| Formula | System | Method | Remark | Reaction energy per molecule (from the uncoated surface and the gas, negative if favourable) [eV] | Work function of the uncoated surface [eV] |
|---|---|---|---|---|---|
| bare Mo(110) | ordered monolayer of the phosphonic acid C12H27O3P (R-PO(OH)2 → RPO3* + H2, R = dodecyl), 4.77 molecules per nm², 1 per cell | r²SCAN+rVV10 on rev-vdW-DF2 geometries | not checked against measurements | -4.31 | 4.76 |